GGA-PBEsol gives zirconium disulfide (ZrS2) (P21/c) a V/N of 19.9 Å^3/atom.

GGA-PBE gives the RuRh(11-20) surface (R-3m) (8.0-Å-thick slab) a γ_surf of 2.77 J/m².